r2SCAN meta-GGA gives Mg₂NiAl₃ in #194 a V_zz(Mg) of 0.02 ×10²¹ V/m², a V_zz(Ni) of -1.34 ×10²¹ V/m², an asymmetry parameter η of the Ni EFG tensor of 0.00, a magnitude of e²qQ/h at the Ni site of 5.26 MHz, a highest zero-field quadrupole resonance frequency of the Ni nuclei of 2.63 MHz and a V_zz(Al) of 1.47 ×10²¹ V/m². r²SCAN+U gives FeMoO4 in P21/c a V_zz(Fe) of 17.5 ×10²¹ V/m², an asymmetry parameter η of the Fe EFG tensor of 0.20, a V_zz(Mo) of 4.39 ×10²¹ V/m², an asymmetry parameter η of the Mo EFG tensor of 0.71, a magnitude of e²qQ/h at the Mo site of 2.33 MHz and a highest zero-field quadrupole resonance frequency of the Mo nuclei of 0.648 MHz. r2SCAN meta-GGA predicts that Ag₂RhF₆ in #14 has a V_zz(Ag) of 2.87 ×10²¹ V/m², an asymmetry parameter η of the Ag EFG tensor of 0.44, a V_zz(Rh) of -9.71 ×10²¹ V/m² and an asymmetry parameter η of the Rh EFG tensor of 0.54. r2SCAN meta-GGA gives BaCe₂ZnN₄ in #63 a V_zz(Ba) of 8.18 ×10²¹ V/m², an asymmetry parameter η of the Ba EFG tensor of 0.73, a magnitude of e²qQ/h at the Ba site of 46.7 MHz, a highest zero-field quadrupole resonance frequency of the Ba nuclei of 25.4 MHz, a V_zz(Ce) of 9.91 ×10²¹ V/m² and an asymmetry parameter η of the Ce EFG tensor of 0.05. r2SCAN meta-GGA gives Sc3Ti4 in P63/m a V_zz(Sc) of 1.93 ×10²¹ V/m², an asymmetry parameter η of the Sc EFG tensor of 0.97, a magnitude of e²qQ/h at the Sc site of 10.3 MHz and a highest zero-field quadrupole resonance frequency of the Sc nuclei of 1.98 MHz. r2SCAN meta-GGA predicts that SnRuS in #14 has a V_zz(Sn) of 29.6 ×10²¹ V/m², an asymmetry parameter η of the Sn EFG tensor of 0.25, a V_zz(Ru) of 3.62 ×10²¹ V/m², an asymmetry parameter η of the Ru EFG tensor of 0.98, a magnitude of e²qQ/h at the Ru site of 40.2 MHz and a highest zero-field quadrupole resonance frequency of the Ru nuclei of 10.7 MHz. r²SCAN+rVV10 predicts that Zr2Br3Cl in Pmn21 has a V_zz(Cl) of 3.31 ×10²¹ V/m², an asymmetry parameter η of the Cl EFG tensor of 0.72, a magnitude of e²qQ/h at the Cl site of 6.53 MHz and a highest zero-field quadrupole resonance frequency of the Cl nuclei of 3.54 MHz. r²SCAN+rVV10 predicts that C₁₉H₁₅NO₂ in #2 has a V_zz(N) of -11.4 ×10²¹ V/m², an asymmetry parameter η of the N EFG tensor of 0.03, a magnitude of e²qQ/h at the N site of 5.64 MHz and a highest zero-field quadrupole resonance frequency of the N nuclei of 4.27 MHz.